Computed values

With LAK, we obtain for a (0001)-oriented surface of 4H-Ge (P63/mmc) (hydrogen-terminated film, 13.3 Å thick) an electron affinity χ of 3.89 eV.
With DFT-LDA, we obtain for MgPd2PtN3F3 (Pm) (remark: doubtful: it includes the strain energy of another functional's geometry) a mixing energy relative to MgPt3N3F3 and MgPd3N3F3 in the Pm structure of -72.11 meV per atom.
Calculations on a (11-20)-oriented surface of NiAs-type NiTe (7.9 Å thick film) with DFT (PBE) (remark: doubtful: it includes the strain energy of another functional's geometry) yield a surface energy of 0.45 J m-2.
With PET-OMat-S (machine-learned potential), we obtain for a (101)-oriented surface of θ-Al2Cu (7.5 Å thick film) a surface energy of 1.06 J m-2.
Calculations on In4AlGaAs2Sb4 (Cm) with DFT (PBEsol) yield a formation energy per atom of -0.12 eV per atom.
With DFT (PBEsol), we obtain for a (010)-oriented surface of iron nickel boride FeNiB2 (P21/m) (4.5 Å thick film) (remark: doubtful) a surface energy of 3.32 J m-2.
Calculations on a (001)-oriented surface of G-phase MnAl12 (7.4 Å thick film) with r2SCAN meta-GGA yield a workfunction of 4.03 eV.
With DFT (PBE), we obtain for a neutral Sb vacancy (site 1 of 2) in In3PSb2 (P3m1) (24-site supercell) a density of states within about 0.4 eV of the Fermi energy of 0.193 states/eV per atom.
With DFT (PBEsol), we obtain for the (11-20) surface of In2PSb (R3m) (6.6 Å film) a surface energy of 0.51 J m-2.
With PBE0@PBE, we obtain for neutral antisite Ga on the Al sublattice (site 1 of 3) in yttrium gallium aluminum nitride YGa2Al3N6 (Cm) (36-site supercell) a calculated widest gap in the density of states around EF of 4.195 eV and a calculated E_gap (HOMO-LUMO) of 4.195 eV.
Calculations on the (100) surface of LaPd2Al2 (P4/nmm) (6.6 Å film) with DFT (PBEsol) yield an average distance from each atom to its closest neighbor of 2.593 Å, a z_max − z_min of the slab's atomic positions of 4.685 Å and a minimum interatomic distance of 2.418 Å.
Calculations on α-AuSe with PBE+D3(BJ) yield a mean interlayer distance of 8.236 Å.
Calculations on a neutral Cd vacancy (next to 3 Se and 1 Te) in Cd2SeTe (R3m) (28-atom cell) with r2SCAN meta-GGA yield an average outward displacement of the defect's nearest neighbors of -0.113 Å and a maximum host-atom displacement of 0.302 Å.
With DFT (PBEsol), we obtain for a neutral Pt vacancy (4-fold site) in cobalt platinum oxide CoPt3O6 (Cmmm) (30-site supercell) (remark: not the ground state) an average outward displacement of the defect's nearest neighbors of 0.009 Å and a maximum host-atom displacement of 0.310 Å.
Experiment gives HfS2 (phase not stated) a band gap of 1.96 eV (single crystal, 298 K, indirect, E perpendicular to c, optical transmission). Calculations on the hafnium sulfide HfS2 (P63mc) with HSE06 hybrid DFT yield a calculated bandgap energy of 1.74 eV.
With HSE06@PBE, we obtain for an ultrathin sheet of CdTeMoO6 (P-421m) (1 ML) an electron affinity χ of 4.19 eV.